With r²SCAN, we obtain for Rb₃Ta(O₂)₄ in I4̄2m a net moment of 0.00 μB/atom.
With r2SCAN+rVV10, we obtain for SrGeN₂ in P2₁/c a net moment of 0.00 μB/atom.
Calculations on V7In in I4/mmm with r²SCAN yield a net moment of 0.00 μB/atom.
With r²SCAN, we obtain for AuZr₁₅O₃₂ in I4̄2m a net moment of 0.00 μB/atom.
Calculations on beta-Zn2V2O7 in C2/m with r²SCAN yield a net moment of 0.00 μB/atom.
With r2SCAN+rVV10, we obtain for KSr₂TaO₅ in Immm a net moment of 0.00 μB/atom.
With r²SCAN, we obtain for Ti₃Pd₅ in P4/mmm a net moment of 0.00 μB/atom.
With r²SCAN, we obtain for Ta4ZnB in P4/mcc a net moment of 0.00 μB/atom.
Calculations on Sm₄O₄Se₃ in Amm2 with r2SCAN+rVV10 (remark: 4f moments left out) yield a net moment of 0.00 μB/atom.
Calculations on Co3NiSi8 in Pm-3m with revTPSS yield a net moment of 0.00 μB/atom.
Calculations on P₂S₃ in P2₁/c with r2SCAN+rVV10 yield a net moment of 0.00 μB/atom.
With r²SCAN, we obtain for Y5Ga2Sb in I4/mcm a net moment of 0.00 μB/atom.